Simulation summary

PbBi2MgTi2O9 in Cm was studied in MPB, on r²SCAN with the gap of HSE06, where its smallest centre-to-centre separation of a waveguide pair at λ = 450 nm equals 571 nm.

YI3 (yttrium iodide) in R-3c was studied in MPB, on r²SCAN with the gap of HSE06, where its smallest centre-to-centre separation of a waveguide pair at λ = 450 nm equals 605 nm.

LuI3 (lutetium iodide) in R-3c was studied in MPB, on r²SCAN with the gap of HSE06, where its smallest centre-to-centre separation of a waveguide pair at λ = 450 nm equals 603 nm.

Within MPB, on r²SCAN with the gap of HSE06, BaNaNbO6Ti in R3m is found to have a smallest centre-to-centre separation of a waveguide pair at λ = 450 nm of 622 nm.

Within MPB, on r²SCAN with the gap of HSE06, BaNb2O6 (barium metaniobate) in Pbam is found to have a smallest centre-to-centre separation of a waveguide pair at λ = 450 nm of 616 nm.